The reaction O(g) → O(surface) on 7.2 O per nm² adsorbed on fully Cl-capped Ge(111) (one Cl on every topmost Ge) (in-plane supercell area: 1.25 nm2) was studied in r2SCAN+rVV10 (remark: this method missed its lab check on metals; a rebuilt layer, which a real surface needn't reach), where its average ΔE of reaction over the coverage range from zero to the present coverage equals -5.10 eV.
Within RPBE//r2SCAN+rVV10, the reaction O(g) → O(surface) on initially clean, unterminated 4H-SiC(11-20) after adsorbing 3.7 nm⁻² of O (in-plane supercell area: 1.07 nm2) (remark: r2SCAN+rVV10 missed its lab check on metals; a lower structure may exist; a rebuilt layer, which a real surface needn't reach) is found to have an average ΔE of reaction over the coverage range from zero to the present coverage of -6.63 eV.
Within r2SCAN+rVV10, the reaction O(surface) + H2S(g) → S(surface) + H2O(g) on initially bare tetragonal SrTiO3(001), TiO2-ended, after replacing 2.5 O per nm² by S (1.21 nm² cell) (remark: not checked against measurements; a rebuilt layer, which a real surface needn't reach) is found to have an average ΔE of reaction over the coverage range from zero to the present coverage of -0.19 eV and a coverage-averaged reaction energy, 0.8 nm⁻² → this coverage of -0.34 eV.
The reaction OH(surface) + HF(g) → F(surface) + H2O(g) on GaN(10-10), with one OH on each top Ga and one H on each top N, after replacing 6.1 OH per nm² by F (0.99 nm² cell) was studied in rev-vdW-DF2//r2SCAN+rVV10 (remark: not checked against measurements), where its average ΔE of reaction over the coverage range from zero to the present coverage equals -0.22 eV and its coverage-averaged reaction energy, 4.1 nm⁻² → this coverage equals -0.21 eV.
The reaction H2S(g) → S(surface) + H2(g) on initially bare Ru(10-10), after adsorbing 2.2 S per nm² (0.92 nm² cell) was studied in r2SCAN+rVV10 (remark: this method missed its lab check; r2SCAN+rVV10's magnetism here may be an artefact), where its average ΔE of reaction over the coverage range from zero to the present coverage equals -2.93 eV.
The reaction O(surface) + 2 HCl(g) → 2 Cl(surface) + H2O(g) on surface of amorphous Al$_{2}$O$_{3}$, initially clean, on which O atoms at an areal density of 5.4 nm⁻² have each been replaced with 2 Cl (in-plane supercell area: 1.11 nm2) was studied in r2SCAN+rVV10 (remark: not checked against measurements; a rebuilt layer, which a real surface needn't reach; one patch of a glass that a learned potential made), where its coverage-averaged reaction energy, 2.7 nm⁻² → this coverage equals -0.20 eV.